DFT results

Within G0W0 with the Bethe-Salpeter equation (from r2SCAN), Rb4CdCl6 in R-3c is found to have a lowest direct excitonic transition energy from G₀W₀ and the Bethe–Salpeter equation of 6.01 eV and a computed exciton binding energy included in the optical gap of 1.13 eV.

Within G0W0 with the Wannier-Mott model (from r2SCAN), BaHfS3 in Pnma is found to have a lowest direct excitonic transition energy from G₀W₀ and the Bethe–Salpeter equation of 2.39 eV.

Y(BH4)Br2 in C2/c was studied in G0W0 with the Bethe-Salpeter equation (from r2SCAN), where its lowest direct excitonic transition energy from G₀W₀ and the Bethe–Salpeter equation equals 5.29 eV and its computed exciton binding energy included in the optical gap equals 1.09 eV.

Within G0W0 with the Bethe-Salpeter equation (from r2SCAN), cubic perovskite LiBaH3 is found to have a lowest direct excitonic transition energy from G₀W₀ and the Bethe–Salpeter equation of 4.45 eV and a computed exciton binding energy included in the optical gap of 0.19 eV.

cubic CsSrCl3 in Pm-3m was studied in G0W0 with the Bethe-Salpeter equation (from r2SCAN), where its lowest direct excitonic transition energy from G₀W₀ and the Bethe–Salpeter equation equals 7.49 eV and its computed exciton binding energy included in the optical gap equals 0.91 eV.

Within G0W0 with the Wannier-Mott model (from r2SCAN), cubic ZnS is found to have a lowest direct excitonic transition energy from G₀W₀ and the Bethe–Salpeter equation of 3.68 eV.

CaAlBO4 in Pnma was studied in G0W0 with the Bethe-Salpeter equation (from r2SCAN), where its lowest direct excitonic transition energy from G₀W₀ and the Bethe–Salpeter equation equals 7.72 eV and its computed exciton binding energy included in the optical gap equals 0.80 eV.

SrAs2O6 in P-31m was studied in G0W0 with the Bethe-Salpeter equation (from r2SCAN), where its lowest direct excitonic transition energy from G₀W₀ and the Bethe–Salpeter equation equals 6.01 eV and its computed exciton binding energy included in the optical gap equals 0.85 eV.

Within G0W0 with the Bethe-Salpeter equation (from r2SCAN), α-LiGaO2 in R-3m is found to have a lowest direct excitonic transition energy from G₀W₀ and the Bethe–Salpeter equation of 6.65 eV and a computed exciton binding energy included in the optical gap of 0.44 eV.

Within G0W0 with the Bethe-Salpeter equation (from r2SCAN), Cs2SbBrCl4 in I4mm is found to have a lowest direct excitonic transition energy from G₀W₀ and the Bethe–Salpeter equation of 3.96 eV and a computed exciton binding energy included in the optical gap of 1.53 eV.

Within G0W0 with the Wannier-Mott model (from r2SCAN), wurtzite MgSe is found to have a lowest direct excitonic transition energy from G₀W₀ and the Bethe–Salpeter equation of 4.51 eV.

Within G0W0 with the Bethe-Salpeter equation (from r2SCAN), SrB2O3F2 in P2_1 is found to have a lowest direct excitonic transition energy from G₀W₀ and the Bethe–Salpeter equation of 10.43 eV and a computed exciton binding energy included in the optical gap of 1.01 eV.